With HSE06, we obtain for Cs2PbHg2Te4 (C2/m) a calculated minimum direct band gap of 1.40 eV, a calculated E_g (with SOC) of 0.97 eV and a calculated minimum direct band gap with spin-orbit coupling of 1.01 eV. With r2SCAN, we obtain for AlGePd6 (P4/mmm) (remark: metallic, and in good metals electrons carry most of the heat) a B/G ratio of 3.49, a longitudinal speed of sound of 4.87 km s⁻¹, a transverse wave speed c_T of 2.22 km s⁻¹, a mean sound velocity v_m of 2.50 km s⁻¹, a Debye temperature of 304 K and a glass limit of κ_lat of 0.86 W/(m·K). With r2SCAN, we obtain for CrGa2Nb6 (P-62m) a shortest Nb–Cr bond length of 2.50 angstrom and a shortest Nb–Ga bond length of 2.74 angstrom. Calculations on As2Ca2Ge (P21/c) with HSE06 yield a calculated minimum direct band gap of 1.19 eV and a calculated E_g (with SOC) of 0.87 eV. With r2SCAN, we obtain for B2CoFe (Amm2) a smallest boron–boron separation d_min of 1.82 angstrom, a shortest Fe–B bond length of 2.09 angstrom and a shortest Co–B bond length of 2.10 angstrom. With r2SCAN+rVV10, we obtain for Ta3TeI4Cl3 (P3m1) a calculated minimum direct band gap with spin-orbit coupling of 0.96 eV. With r2SCAN, we obtain for InSc2Sn2 (P4/mbm) a zz component of the Sc electric-field-gradient tensor in its principal axis system of 2.62 ×10²¹ V/m², a η of the EFG at Sc of 0.18, a Sc quadrupolar coupling constant C_Q (absolute value) of 13.9 MHz, a highest ν_NQR(Sc) of 2.97 MHz, a zz component of the In electric-field-gradient tensor in its principal axis system of -3.25 ×10²¹ V/m² and a η of the EFG at In of 0.00. Calculations on Na2Se6TiV2 (P-1) with r2SCAN shifted to the HSE06 gap yield a n(589 nm) at 21° from the a axis of 2.39, a refractive index (589 nm, 16° from c) of 2.86 and a n(589 nm) at 21° from the b axis of 2.80. Calculations on Ca2Au2Bi (P4/mbm) with r2SCAN+rVV10 yield an absorption cross section per unit volume of a small sphere in water from 400 to 700 nm of 24 μm²/μm³ and an absorption cross section per unit volume of a small sphere in water from 700 to 1350 nm of 4.0 μm²/μm³. Calculations on Cl6KMgY (P-31c) with HSE06 yield a calculated E_g of 6.66 eV. With r2SCAN, we obtain for BaSrRh4Sn2 (P-6m2) a zz component of the Ba electric-field-gradient tensor in its principal axis system of -18.5 ×10²¹ V/m², a η of the EFG at Ba of 0.00, a Ba quadrupolar coupling constant C_Q (absolute value) of 105 MHz, a highest ν_NQR(Ba) of 52.7 MHz, a zz component of the Sr electric-field-gradient tensor in its principal axis system of -9.69 ×10²¹ V/m² and a η of the EFG at Sr of 0.00. With r2SCAN, we obtain for F7PbYb (P21) a heat of formation of -2.99 eV/atom.